DFT results

1. amorphous In-Ga mixed oxide with a molar In-to-Ga ratio of 3:1, O atom (bonded to 1 In and 2 Ga at 1.79 to 2.11 Å), defect-free, quenched sample 3: LAK on r2SCAN geometries (remark: such values missed their lab check; a learned potential made the glass) quadrupole coupling C_Q of ¹⁷O 4.59 MHz
2. InGaZnO4 quenched into the amorphous state at 270 K ps⁻¹, O atom (bonded to 2 In, 1 Ga and 1 Zn; 3.74 Å from the defect) at an O vacancy holding one H (charge -1; as H on metal; the missing O was bonded to 1 In, 1 Ga and 2 Zn; nearest metals Zn at 1.7 Å, Zn at 1.8 Å, Ga at 1.8 Å, In at 2.6 Å and Zn at 3.3 Å): r2SCAN meta-GGA (remark: such values missed their lab check; a learned potential made the glass; it may ionize in a larger cell; metals trap two of the electrons, and in HSE06 such forms are almost never as stable as charge +1) quadrupole coupling C_Q of ¹⁷O 2.85 MHz, field-gradient asymmetry η 0.83